Calculations on an O atom (bonded to 2 Ga and 2 Zn; to 2 Ga and 1 Zn without the defect; 2.05 Å from the defect) at an O vacancy (charge +2; the missing O was bonded to 2 Ga and 1 Zn; nearest metals Ga at 1.7 Å, Ga at 2.0 Å, Zn at 2.3 Å, Ga at 2.6 Å and Ga at 2.7 Å) in amorphous Ga-Zn oxide (Ga:Zn = 1:1) with r²SCAN (remark: such values missed their lab check; a learned potential made the glass) yield a ¹⁷O quadrupolar coupling constant C_Q of -2.75 MHz and a ηQ of 0.47.
With HISS, we obtain for a complex of the Fe interstitial and Ga on a lattice site (Fe_i–Ga_Si) in diamond cubic silicon (net spin 4 μB at charge +1 and 3 μB at charge 0) (remark: such values missed their lab check) a luminescence band width at 0 K for capture of an electron by the defect with charge +1 of 0.10 eV.
Calculations on the etch step (*O)2SiF2 + HF(g) → (*O)SiF3 + *OH (HF breaking the Si-O back bond) on a-SiO2 surface, OH coverage 4.1 nm⁻² (at a site where one Si atom starts bonded to F at 1.58, F at 1.58, O at 1.59, O at 1.61 Å, 1.45 nm² cell) with transition-state theory on ωB97M-V//r2SCAN+rVV10 (remark: r2SCAN+rVV10 missed its lab check on barriers; one patch of a glass that a learned potential made; one site of one small amorphous model; the surface is metastable, as it has a lower form) yield a common logarithm of the elementary-step rate constant in s⁻¹ at 25 °C, referenced to the adsorbed state of -5.5, a common logarithm of the elementary-step rate constant in s⁻¹ at 250 °C, referenced to the adsorbed state of 2.1 and a common logarithm of the elementary-step rate constant in s⁻¹ at 600 °C, referenced to the adsorbed state of 6.2.
Calculations on S migration by the interstitial mechanism in Ti [P63/mmc] (in the slowest direction, along [001]) with RPBE + harmonic transition-state theory on rescaled r2SCAN geometries and vibrations (remark: not checked against measurements) yield a log10 of the diffusion coefficient in m²/s at 100 °C of -25.8, a log10 of the diffusion coefficient in m²/s at 400 °C of -16.8, a log10 of the diffusion coefficient in m²/s at 800 °C of -12.7, an effective activation energy of diffusivity, −kB d(ln D)/d(1/T), at 400 °C of 1.49 eV and a log₁₀ of the diffusivity prefactor in m²/s at 400 °C of -5.7.
Calculations on the reaction TiCpCl3* → TiCl3* + (Cp)* on Si-terminated C54-TiSi2(111) precovered with 8.8 Si per nm² (1.36 nm² cell) with optB88-vdW//rev-vdW-DF2 (remark: the same calculation in rev-vdW-DF2 missed its lab check on clean surfaces' barriers; it binds differently on the clean surface) yield a coverage-induced shift of the transition-state energy from its clean-surface value, both relative to the gas phase of 0.52 eV.
Calculations on F at the (11-23)[1-100] symmetric tilt grain boundary of hcp Ru (substituting for Ru 0.5 Å from the boundary plane, one solute atom per 0.83 nm²) with r²SCAN (remark: this method missed its lab check) yield a segregation energy relative to a substitutional site in bulk Ru (negative = favorable segregation) of -2.09 eV.
Calculations on the reaction OH* + H* → O* + H2(g) (elimination from an adsorbed fragment; the group's H leaves with the other site's H) at two neighbouring top atoms (In-OH and In-H) on otherwise H-covered InN(0001) (H on three top atoms in four, 1.30 nm² cell) with r2SCAN+rVV10 (remark: the surface rearranged as it relaxed) yield a TS distance between the two H atoms that become bonded of 0.88 Å, a TS bond length of the O–H bond that is cleaved of 1.48 Å, a TS bond length of the In–H bond that is cleaved of 2.09 Å and a lower bound on the magnitude of the imaginary frequency at the transition state of 816 1/cm.
With PBEsol on HSE06 geometries, we obtain for Cl on O's site next to La on Zr's site in monoclinic ZrO2 [P21/c] (charge -1, spin 1/2, on the O site with 3 Zr at a mean 2.09 Å, about C1 symmetry, nucleus: O with 4 Zr at 2.13 to 2.23 Å, 2.13 Å from the atom with the most spin) a ¹⁷O A_iso of 1.00 MHz, an anisotropic ¹⁷O hyperfine coupling constant b (A∥ = a + 2b) of -2.75 MHz, a ¹⁷O quadrupolar coupling constant CQ of -0.98 MHz and a site spin magnetisation (Voronoi-cell integration) of 0.037 electrons.
Calculations on the reaction Si-H + CH3OH → Si-OCH3 + H2 of one molecule with one Si-H bond in hydrogenated a-Si containing 10 atomic percent hydrogen (represented by H12Si108) (at one 1.5 Å bond picked as typical, with the attacked Si bonded to H at 1.50, Si at 2.33, Si at 2.35 and Si at 2.48 Å, and the leaving H to 1 Si) with transition-state theory on r2SCAN+rVV10 (remark: not checked against measurements; a learned potential made the glass; other bonds change too; some cells of the glass have a lower form; the highest of 2 saddles; no tunnelling or back reaction) yield a log10 per-bond rate (s⁻¹, equilibrated with 1 bar of gas, 400 °C) of -12.8 and a log10 per-bond rate (s⁻¹, equilibrated with 1 bar of gas, 900 °C) of -5.6.
With r2SCAN+rVV10, we obtain for a slab model of the monoclinic Hf0.5Zr0.5O2 (-111) surface (P21/c, free-standing, 6 cation layers) (Hf and Zr in alternate planes, bare, doped with 1 N for O and 1 F for O per 44 Å² cell, dopants in the outermost cation layer) (remark: not checked against measurements) a mean bond-vector displacement upon doping in cation plane 1 from the face nearest the dopants of 0.14 Å, a mean bond-vector displacement upon doping in cation plane 2 from the face nearest the dopants of 0.04 Å, a mean bond-vector displacement upon doping in cation plane 3 from the face nearest the dopants of 0.01 Å, a mean bond-vector displacement upon doping in cation plane 4 from the face nearest the dopants of 0.00 Å, a mean bond-vector displacement upon doping in cation plane 5 from the face nearest the dopants of 0.00 Å and a mean bond-vector displacement upon doping in cation plane 6 from the face nearest the dopants of 0.00 Å.
Calculations on a surface N atom (bonded to 2 Si, and to Hf of the adsorbate; 1.4 Å below the adsorbate-free surface's top heavy atom) beside the adsorbed product of the step Hf-N-H* + TiCl4 → Hf-N-TiCl3* + HCl (earlier: HfCl4 binds at N-H and loses Cl as HCl, then NH3 replaces the grafted group's Cl with NH2, releasing HCl (three times)) on (0001) face of beta-Si3N4 bearing 6.0 NH2 and 6.0 NH species per square nanometre (coverage 0.67 per nm²) with HSE06 ΔSCF on r2SCAN+rVV10 geometries (remark: its lab check passed, but had no case like this; the product may have lower forms) yield a N 1s core-level binding energy (CLBE, from the surface's pre-adsorption vacuum level, aligned to one measured peak) of 399.83 eV and a N 1s binding energy shift relative to the substrate peak of -0.61 eV.
Calculations on interstitial H near the Si3N4/Si(111) interface (0.9 Å into the amorphous Si3N4 from interface 1, bonded to 1 N at charge +1, bonded to 1 N at charge -1) with HSE06 (remark: one site in one model; the H stays a proton, with its electrons on the stack's own atoms; this method missed its lab check) yield a U_eff = E(q+1) + E(q−1) − 2E(q) at q = 0 of -0.87 eV.